First-principles data

As1 Pd3 (space group I4̄, No. 82) by PBE -> density 10.44 g/cm³, energy above competing phases -25 meV/atom, cohesive energy 3.88 eV/atom, states at Fermi level 0.41 per eV per atom [experimental value: density = 10.88 g/cm³ (Fe3P type)]
F6 K1 Mo1 Zn1 (space group P4/nmm, No. 129) by r2SCAN -> density 3.83 g/cm³, energy above competing phases 50 meV/atom, cohesive energy 4.15 eV/atom
Mn1 Nb3 S6 (space group P6₃22, No. 182) by r2SCAN -> density 4.73 g/cm³, energy above competing phases -30 meV/atom, cohesive energy 5.35 eV/atom, states at Fermi level 0.33 per eV per atom [experimental value: density = 4.78 g/cm³ (X-ray)]
KTlO2 (space group R-3m) by rev-vdW-DF2 -> density 7.19 g/cm³, energy above competing phases -138 meV/atom